Computed values

| formula | space group | system | functional | EA [eV] |
|---|---|---|---|---|
| Hg3ZnS4 | P-43m | (110) surface, ending in half a plane of Hg over S, from the bulk band edges | HSE | 6.1 |